Calculated properties

Calculations on KBaBi (P63/mmc) with r2SCAN+rVV10 yield a density of 5.34 g cm⁻³ and an atomisation energy per atom of 2.84 eV atom⁻¹.
With r2SCAN meta-GGA, we obtain for KSc2F7 (Cmmm) a shear modulus G of 38 GPa and an elastic modulus (E) of 99 GPa.
With r2SCAN meta-GGA, we obtain for LiBeAlN2 (P21/c) a ΔH_f of -1.21 eV atom⁻¹.
With r2SCAN meta-GGA, we obtain for Li3Ni3SnGe (R3m) a magnetic moment per atom of 0.00 μ_B/atom.
With HSE06 hybrid DFT, we obtain for CsTaSe3 (Cmc21) a calculated bandgap energy of 0.46 eV.
With r2SCAN meta-GGA, we obtain for LiZnPS4 (I41) an incompressibility of 32 GPa.
With HSE06 hybrid DFT, we obtain for KTlTe2 (I-4) a calculated minimum vertical gap between the valence and conduction bands of 0.56 eV.
With r2SCAN meta-GGA, we obtain for the (111) surface of CeOs2 (Fd-3m) a surface energy per unit area of 2.08 J/m2.
Calculations on Ir2SnB2 (Fddd) with DFT (PBE) yield a density of 11.63 g cm⁻³, an atomisation energy per atom of 6.14 eV atom⁻¹ and a density of states at the Fermi level of 0.34 per eV per atom.
Calculations on FePdF5 (Pnna) with r2SCAN meta-GGA yield a calculated bandgap energy of 2.08 eV.
Calculations on CrCl3 (C2/m) with r2SCAN+rVV10 yield an energy of antiparallel relative to parallel spins with identical cell and atomic positions of -0.1 meV per magnetic atom, a change in E_AFM − E_FM per 1% volume expansion of 0.01 meV per magnetic atom, a ratio of magnetic moment magnitudes, parallel to antiparallel spin order of 1.00, an excess volume ΔV/V of the FM configuration over the antiparallel configuration of 0.01 %, an absolute value of the change in E(↑↓) − E(↑↑) for a volume expansion of 1% of 0.01 meV per magnetic atom and an absolute volumetric strain at which the two magnetic states would have equal energy of 7.3 %.
Calculations on U3Co3Sb4 (I-43d) with r2SCAN meta-GGA yield a maximum local magnetic moment of 2.01 μB, a net magnetization of 0.17 T and an abs((N_↑ − N_↓)/(N_↑ + N_↓)) at E_F of 100 %.
Calculations on FeSbOF5 (Imma) with r2SCAN+U yield a density of 3.14 g cm⁻³ and an energy relative to competing phases of 52 meV atom⁻¹.
With r2SCAN+U, we obtain for Al3VO6 (R3) a maximum local magnetic moment of 1.53 μB, a net magnetization of 0.00 T and a FM stabilisation energy against the most favourable competing order of -2 meV per magnetic atom.
Calculations on Ag2PdCl5 (P-1) with HSE06 hybrid DFT yield a calculated bandgap energy of 0.86 eV.
With r2SCAN meta-GGA, we obtain for NpCu2Si2 (I4/mmm) a V/N of 15.9 A^3/atom.